Crystal, Symmetry, Method, Remark, Mixing energy relative to Mg2ZnO3 and Mg2CdO3 in the P2/m structure [meV atom⁻¹]
Mg4ZnCdO6, Pm, DFT (r2SCAN), doubtful: it includes the strain energy of another functional's geometry, 1.817